{"compound": "HfIn2Cl2Br4", "space_group": "C2/m", "system": "(001) surface, slab thickness = 17.9 Å", "method": "hybrid DFT (HSE06)", "theoretical smallest direct gap [eV]": 3.873}